DFT results

With rev-vdW-DF2, we obtain for adsorbed cyclo-CH2CHCHCHCHCH on the (10-15) surface of ruthenium (remark: this method missed its lab check) a formation energy (against CH4(g) and H2(g)) of 3.74 eV.
With HISS, we obtain for an O vacancy near where SiO2 meets the (11-20) face of 4H-SiC (4.0 Å into the amorphous SiO2 from interface 2, at a site bonded to 2 Si, Fermi level at the VBM of 4H-SiC, against O2 molecules) (remark: one site in one model; not converged with the cell's size; not checked against measurements) a formation energy (charge +2) of 3.91 eV and a formation energy (charge +1) of 5.36 eV.
With optB88-vdW//rev-vdW-DF2, we obtain for CH2C(C)O adsorbed on the Mo(110) surface (remark: the same calculation in rev-vdW-DF2 missed its lab check) a formation energy (against CH4(g), H2O(g) and H2(g)) of 2.08 eV.
With HISS, we obtain for interstitial H near SiO2-covered polar faces of GaN (2.4 Å into the amorphous SiO2 from interface 2, the N face, (000-1), of GaN against SiO2, bonded to 1 O at charge +1, bonded to 1 Ga at charge -1, Fermi level at the VBM of GaN, against H2 molecules) (remark: one site in one model; its depth differs with its charge; not checked against measurements) a formation energy (charge -1) of 3.95 eV.
Calculations on Rh(CH3)(CO)2 adsorbed on Rh(211) with rev-vdW-DF2 (remark: this method missed its lab check) yield a formation energy (against Rh(s), CH4(g), H2O(g) and H2(g)) of 2.04 eV.
Calculations on atomic H adsorbed on Al-terminated θ-CuAl2(001) precovered with 10.9 N per nm² (lateral cell area: 1.46 nm²) with rev-vdW-DF2 (remark: this method missed its lab check on clean surfaces; the surface itself rearranges; may include a further rebuilding of the surface) yield a formation energy (against H2(g)) of 0.16 eV and a change in adsorption energy from the clean surface (positive if weaker) of 0.26 eV.
Calculations on WCl adsorbed on W(110) with rev-vdW-DF2 (remark: this method missed its lab check; some starts fell apart, so it may be short-lived) yield a formation energy (against W(s), HCl(g) and H2(g)) of -0.66 eV.
Calculations on CH3N(C)CH2C on the Al/Co-terminated (110) surface of CoAl with rev-vdW-DF2 (remark: this method missed its lab check) yield a formation energy (against CH4(g), NH3(g) and H2(g)) of 3.82 eV.
Calculations on BOC(CH3)(CHC(CH3)(O)) adsorbed on Ir(111) with optB88-vdW//rev-vdW-DF2 (remark: the same calculation in rev-vdW-DF2 missed its lab check; some starts fell apart, so it may be short-lived) yield a formation energy (against BH3(g), H2O(g), CH4(g) and H2(g)) of 1.82 eV.
With HSE06 (relaxed in HSE06), we obtain for substitutional F at the O site in a-InGaZnO with In:Ga:Zn = 5:1:6 (in place of an O atom that had three In neighbors at 2.14, 2.20 and 2.21 Å, Fermi level at the bottom of the conduction band, with 1/2 F2 and 1/2 O2 as references) (remark: a learned potential made the glass; not checked against measurements; one site in one model) a formation energy (charge +1) of -1.63 eV.
Calculations on Co(CH3C(O)CHC(CH2)O)(acac) adsorbed on Co/Si-terminated CoSi(100) (acac: acetylacetonate) with optB88-vdW//rev-vdW-DF2 (remark: the same calculation in rev-vdW-DF2 missed its lab check) yield a formation energy (against Co(s), CH4(g), H2O(g) and H2(g)) of 8.49 eV.
With rev-vdW-DF2, we obtain for PH surface species on a CoSi2(111) slab with silicon termination (remark: this method missed its lab check) a formation energy (against PH3(g) and H2(g)) of -0.89 eV.
Calculations on (O2)_i in amorphous In–Ga–Zn–O (In:Ga:Zn = 1:1:2) (void-adjacent site where it sits as triplet O2 in charge state 0, neither O bonded to a metal, EF at the CBM, relative to O2 gas) with HSE06 (relaxed in HSE06) (remark: a learned potential made the glass; not checked against measurements, and a related check on crystals missed; without dispersion; one site in one model; includes a lasting rearrangement of the glass) yield a formation energy (charge -2) of -0.83 eV.
With RPBE//rev-vdW-DF2, we obtain for CH2CHCHCCHCH adsorbed on the Cu(111) surface (remark: the same calculation in rev-vdW-DF2 missed its lab check) a formation energy (against CH4(g) and H2(g)) of 9.78 eV.
Calculations on an interstitial N2 molecule in amorphous Ga-Zn oxide (Ga:Zn = 1:2) (at a site beside a void where it rests at charge 0 as an N2 molecule, with N bonded to no metal, and N bonded to Zn at 2.47 Å, Fermi level at the conduction band minimum, against N2 gas) with HISS (remark: a learned potential made the glass; not checked against measurements; without dispersion; one site in one model) yield a formation energy (charge 0) of 0.83 eV.
Calculations on interstitial O near the interface of amorphous Al2O3 on amorphous InGa3Zn2O8 (1.2 Å into the amorphous Al2O3 from interface 2, bonded to 1 Ga + 1 O + 1 Zn at charge +2, bonded to 2 Al + 1 Zn at charge -2, Fermi level at the VBM of amorphous InGa3Zn2O8, against O2 molecules) with HISS (remark: one site in one model; not checked against measurements) yield a formation energy (charge -1) of 3.70 eV.
Calculations on interstitial Cl in a non-crystalline In-Ga-Zn mixed oxide (In:Ga:Zn = 1:4:1 by moles of metal) (at a site where it rests at charge -1 as a chloride ion, with Cl bonded to Ga at 2.37 Å, Ga at 2.40 Å, In at 2.93 Å, Fermi level at the conduction band minimum, against ½Cl2) with DD-PBE0 (remark: a learned potential made the glass; not checked against measurements; one site in one model; includes a lasting rearrangement of the glass) yield a formation energy (charge -1) of -0.69 eV.
With optB88-vdW//rev-vdW-DF2, we obtain for SiHN(C(CH3)(NCH3))(CH3)/Si-terminated NiSi2(111) (remark: the same calculation in rev-vdW-DF2 missed its lab check) a formation energy (against CH4(g), NH3(g), SiH4(g) and H2(g)) of 2.83 eV.
With HSE, we obtain for interstitial hydrogen near the interface between amorphous Al2O3 and the underlying amorphous In3GaZn2O8 (within amorphous Al2O3, 0.2 Å off interface 2, attached to 1 O in charge state q = +1, to 1 Ga in charge state q = -1, electron chemical potential at the VBM of a-In3GaZn2O8, H2 molecules as reference) (remark: one site in one model; not checked against measurements) a formation energy (charge +1) of -3.31 eV and a formation energy (charge -1) of 3.77 eV.
With r2SCAN+rVV10//rev-vdW-DF2, we obtain for Mo_ad on the Si-terminated (112) facet of tetragonal MoSi2 (remark: the same calculation in rev-vdW-DF2 missed its lab check) a formation energy (against Mo(s)) of 0.64 eV.
With RPBE//rev-vdW-DF2, we obtain for CH3CH2C on the Al/Sc-terminated (111) surface of Al3Sc (remark: the same calculation in rev-vdW-DF2 missed its lab check) a formation energy (against CH4(g) and H2(g)) of 3.52 eV.
Calculations on CH2C adsorbed on Al/Ni-terminated NiAl(110) with optB88-vdW//rev-vdW-DF2 (remark: the same calculation in rev-vdW-DF2 missed its lab check) yield a formation energy (against CH4(g) and H2(g)) of 2.67 eV.
Calculations on Ta(CO)3 adsorbed on N-terminated ε-TaN(10-11) with r2SCAN+rVV10//rev-vdW-DF2 (remark: the same calculation in rev-vdW-DF2 missed its lab check) yield a formation energy (against Ta(s), CH4(g), H2O(g) and H2(g)) of 2.58 eV.
Calculations on interstitial F in amorphous In-Ga oxide (In:Ga = 1:1) (at a site where it rests at charge -1 as a fluoride ion, with F bonded to In at 2.17 Å, Ga at 2.24 Å, In at 2.62 Å, Fermi level at the conduction band minimum, against ½F2) with HISS (remark: a learned potential made the glass; not checked against measurements; one site in one model; includes a lasting rearrangement of the glass) yield a formation energy (charge -1) of -3.62 eV.